zincblende beryllia / HSE06+BSE / lowest direct exciton binding energy: 0.653 eV / E$_X$ (lowest bright state): 8.805 eV / index of refraction at 589 nm (excitons included): 1.829 [experiment: BeO (hexagonal, P63mc): refractive index = 1.719 (293 K); BeO (wurtzite, P63mc): exciton binding energy = 175 meV]
CsKSe (R-3m) / HSE06+BSE / lowest direct exciton binding energy: 0.600 eV
Cs$_2$PbSe$_2$O$_8$ (R-3m) / HSE06+BSE / lowest direct exciton binding energy: 1.737 eV / E$_X$ (lowest bright state): 3.892 eV / index of refraction at 589 nm (excitons included): 1.902
Sr2SnF8 (C2/m) / HSE06+BSE / lowest direct exciton binding energy: 1.847 eV / E$_X$ (lowest bright state): 5.332 eV / index of refraction at 589 nm (excitons included): 1.531
anticotunnite lithia, +1% strain along [010], no Poisson relaxation / HSE06+BSE / lowest direct exciton binding energy: 0.935 eV / E$_X$ (lowest bright state): 6.450 eV / index of refraction at 589 nm (excitons included): 1.811 [experiment: unstrained Li2O (antifluorite (C1), Fm-3m): refractive index = 1.644 (at 589 nm)]
cristobalite-type boron arsenate, (110) in-plane biaxial strain of +2.4% / G0W0+BSE / lowest direct exciton binding energy: 1.827 eV / E$_X$ (lowest bright state): 6.482 eV / index of refraction at 589 nm (excitons included): 1.695 [experiment: unstrained BAsO4 (tetragonal, I-4): refractive index = 1.68 (at 589 nm)]
CsLiSnF$_6$ (P312) / HSE06+BSE / lowest direct exciton binding energy: 3.059 eV / E$_X$ (lowest bright state): 5.466 eV / index of refraction at 589 nm (excitons included): 1.498
α-tetrafluoromethane (C2/c), under 2 GPa pressure / HSE06+BSE / lowest direct exciton binding energy: 3.377 eV / E$_X$ (lowest bright state): 9.931 eV / index of refraction at 589 nm (excitons included): 1.380